Calculated properties

Q: What does r2SCAN give for a (010)-oriented surface of Al2Ge2O7 in P21/c (d_slab = 14.4 Å)?
A: The surface formation energy is 1.20 J/m².

Task: estimate the r2SCAN result for a (100)-oriented surface of La5P4Sb in C2/m (d_slab = 12.4 Å).
Answer: surface formation energy 1.42 J/m²

Q: What does SevenNet-0 (machine-learned potential) give for a (10-11)-oriented surface of O6SnTi2 in P-31m (d_slab = 12.4 Å)?
A: The surface formation energy is 0.65 J/m².

Task: estimate the WC result for a (0001)-oriented surface of Ba3CrN3 in P63/m (d_slab = 10.8 Å) (remark: doubtful: it includes the strain energy of another functional's geometry).
Answer: surface formation energy 0.67 J/m²

Q: What does r²SCAN+SOC give for a (100)-oriented surface of HfNbSn in I4/mmm (d_slab = 6.0 Å) (remark: doubtful: it includes the strain energy of another functional's geometry)?
A: The surface formation energy is 2.04 J/m².

Task: estimate the PBEsol result for a (100)-oriented surface of europium dicarbide (EuC2) in I4/mmm (d_slab = 5.7 Å).
Answer: surface formation energy 1.20 J/m²

Task: estimate the r²SCAN+SOC result for the (11-20) surface of Y3PtZn2 in P-3m1 (9.8 Å film).
Answer: surface formation energy 1.10 J/m²

Q: What does PBEsol give for the (010) surface of CaNi2In2 in C2/m (11.9 Å film)?
A: The surface formation energy is 1.13 J/m².

Q: What does HSE06 give for a (10-10)-oriented surface of CCoZr in P-62m (d_slab = 15.4 Å) (remark: doubtful: it includes the strain energy of another functional's geometry)?
A: The surface formation energy is 2.27 J/m².

Q: What does HSE06 give for a (11-20)-oriented surface of Cl6NaTl2Y in R-3 (d_slab = 11.3 Å)?
A: The surface formation energy is 0.23 J/m².

Task: estimate the vdW-DF2 result for a (11-20)-oriented surface of CaGaNi2 in P63/mmc (d_slab = 10.2 Å) (remark: doubtful: it includes the strain energy of another functional's geometry).
Answer: surface formation energy 0.93 J/m²

Task: estimate the LDA result for a (110)-oriented surface of MoRuVW in F-43m (d_slab = 10.8 Å) (remark: doubtful: it includes the strain energy of another functional's geometry).
Answer: surface formation energy 3.12 J/m²

Task: estimate the LDA result for a (100)-oriented surface of Ge2Hf2Pd in P4/mbm (d_slab = 9.8 Å) (remark: doubtful: it includes the strain energy of another functional's geometry).
Answer: surface formation energy 2.14 J/m²

Task: estimate the SG4 result for a (100)-oriented surface of Ag3Au4Sn2 in C2/m (d_slab = 8.7 Å) (remark: doubtful: it includes the strain energy of another functional's geometry).
Answer: surface formation energy 0.85 J/m²

Task: estimate the PBEsol result for a (11-20)-oriented surface of CoIrRu2 in P-6m2 (d_slab = 6.7 Å).
Answer: surface formation energy 3.46 J/m²

Q: What does r²SCAN+SOC give for the (110) surface of Au5Zn2 in C2/c (9.1 Å film) (remark: doubtful: it includes the strain energy of another functional's geometry)?
A: The surface formation energy is 0.93 J/m².

Q: What does PBEsol give for a (11-20)-oriented surface of Fe4Ni3 in R3m (d_slab = 4.9 Å)?
A: The surface formation energy is 2.65 J/m².

Q: What does PET-OMat-S+D3(BJ) (machine-learned potential) give for a (010)-oriented surface of AgBaBiTe3 in P21/m (d_slab = 9.0 Å)?
A: The surface formation energy is 0.54 J/m².

Task: estimate the PBEsol result for the (101) surface of Hf3RhCo2 in P4/mmm (11.9 Å film).
Answer: surface formation energy 2.37 J/m²

Task: estimate the PBEsol result for a (001)-oriented surface of Br2I4Rb2Tc in C2/m (d_slab = 6.3 Å) (remark: doubtful: a label or description may not fit the structure that was computed).
Answer: surface formation energy 0.08 J/m²

Task: estimate the r²SCAN+rVV10 result for a (110)-oriented surface of CoV8 in I4/mmm (d_slab = 6.2 Å).
Answer: surface formation energy 3.29 J/m²

Q: What does r²SCAN+D3(BJ) give for a (010)-oriented surface of Mg3O4Zn in Cm (d_slab = 4.9 Å)?
A: The surface formation energy is 1.67 J/m².

Task: estimate the vdW-DF-cx result for a (100)-oriented surface of BiLaY in I4/mmm (d_slab = 8.9 Å) (remark: doubtful: it includes the strain energy of another functional's geometry).
Answer: surface formation energy 1.16 J/m²

Q: What does PBEsol give for a (101)-oriented surface of GeSiTa4 in P4/mcc (d_slab = 5.9 Å)?
A: The surface formation energy is 2.64 J/m².